Computed values

1. tetragonal ZrCo2P2 (space group #139): HSE06 (remark: doubtful: it includes the strain energy of another functional's geometry) formation energy -0.91 eV/atom
2. CuCo3Al2 (space group P4/mmm): MACE-MPA-0 (machine-learned potential) formation energy -0.30 eV/atom
3. NbTaC2 (space group P3m1): vdW-DF-cx (remark: doubtful: it includes the strain energy of another functional's geometry) formation energy -0.07 eV/atom
4. monoclinic ZrMo2SnSe8 (space group #10): LDA (remark: doubtful: it includes the strain energy of another functional's geometry) formation energy -0.52 eV/atom
5. trigonal Cu7Si2 (space group #164): HSE06 (remark: doubtful: it includes the strain energy of another functional's geometry) formation energy -0.03 eV/atom
6. tetragonal Ti3MoC4 (space group #139): AM05 (remark: doubtful: it includes the strain energy of another functional's geometry) formation energy -0.76 eV/atom
7. rhombohedral Pb3MgSe4 (space group #166): optB88-vdW (remark: doubtful: it includes the strain energy of another functional's geometry) formation energy -0.81 eV/atom
8. Pb5SnS5Te (space group P3m1): rev-vdW-DF2 formation energy -0.53 eV/atom
9. trigonal TiAuB (space group #164): GGA-PBEsol formation energy -0.70 eV/atom
10. orthorhombic CdSn2Se2Te (space group #69): PET-OMat-S (machine-learned potential) formation energy -0.39 eV/atom
11. orthorhombic V3Hf4Ga (space group #47): GGA-PBEsol formation energy 0.01 eV/atom
12. rhombohedral Zr2RhCo (space group #166): PET-OMat-S (machine-learned potential) formation energy -0.51 eV/atom
13. cubic BaTiO3 (space group Pm-3m): r²SCAN formation energy -3.45 eV/atom [lab value: BaTiO3 (tetragonal, P4mm): formation enthalpy -1641 kJ/mol]
14. tetragonal Fe5Co3 (space group #139): SCAN+rVV10 (remark: doubtful: it includes the strain energy of another functional's geometry) formation energy -0.21 eV/atom
15. monoclinic Ba2YLuAu2Te6 (space group #12): r²SCAN (remark: doubtful: it includes the strain energy of another functional's geometry) formation energy -1.41 eV/atom
16. TiP-type HfAs: OFR2 formation energy -1.10 eV/atom